{"compound": "TaPdPt3", "space_group": "C2/c", "method": "r²SCAN", "resistivity times mean free path along worst axis [×10⁻¹⁶ Ω m²]": 19.5}
{"compound": "Ta-Nb-Rh compound Ta₄Nb₃Rh", "space_group": "P4/mmm", "method": "r²SCAN", "resistivity times mean free path along worst axis [×10⁻¹⁶ Ω m²]": 12.8}
{"compound": "Mg3RhGa", "space_group": "Cmcm", "method": "r²SCAN", "resistivity times mean free path along worst axis [×10⁻¹⁶ Ω m²]": 35.6}
{"compound": "strontium nickel phosphide SrNiP₂", "space_group": "Cmcm", "method": "r²SCAN", "resistivity times mean free path along worst axis [×10⁻¹⁶ Ω m²]": 44.3}